Be$_{2}$Cr in P6$_{3}$/mmc; DFT-PBEsol; density 4.47 g/cm³; energy above competing phases -89 meV/atom; states at Fermi level 0.29 per eV per atom [measured: density 4.245 g/cm³ (X-ray density)]